{"compound": "Li2BaGeO4", "space_group": "I-42m", "system": "(100) face, slab thickness = 10.8 Å", "method": "r2SCAN meta-GGA", "electron affinity χ [eV]": 2.47}
{"compound": "MgC2", "space_group": "P4_2/mnm", "system": "(110) face, slab thickness = 5.5 Å", "method": "DFT (PBEsol)", "surface energy [J m⁻²]": 0.79}